With WC, we obtain for Cd3TiRh4 [P4/mmm] an electronic density of states near the Fermi level (within about 0.2 eV) of 0.463 states/eV per atom.